Computed values

When AgInSe2 (I-42d) is measured, the formation enthalpy is -241.8 kJ/mol, or -0.6265 eV/atom.
Task: estimate the optB88-vdW result for orthorhombic AgInSe2 (remark: doubtful: it includes the strain energy of another functional's geometry).
Answer: formation energy from the elements -0.38 eV per atom

Task: estimate the MACE-MPA-0 (machine-learned potential) result for SrAg2GaGe (No. 107).
Answer: formation energy from the elements -0.35 eV per atom

Q: What does SG4 give for LaAgF4 (P4/mmm) (remark: doubtful: it includes the strain energy of another functional's geometry)?
A: The formation energy from the elements is -2.95 eV per atom.

Task: estimate the SevenNet-l3i5 (machine-learned potential) result for AgZnPO4 (No. 82).
Answer: formation energy from the elements -1.63 eV per atom

Task: estimate the DFT-PBEsol result for BaSnO3 (No. 167).
Answer: formation energy from the elements -2.34 eV per atom

Q: What does DFT-r2SCAN give for NaIn2I3 (Immm)?
A: The formation energy from the elements is -0.94 eV per atom.

Task: estimate the DFT-r2SCAN result for Pd3Cu4 (R-3) (remark: doubtful: it includes the strain energy of another functional's geometry).
Answer: formation energy from the elements -0.13 eV per atom

Task: estimate the revTPSS result for Cu3NiSe4 (P-43m) (remark: doubtful: it includes the strain energy of another functional's geometry).
Answer: formation energy from the elements -0.04 eV per atom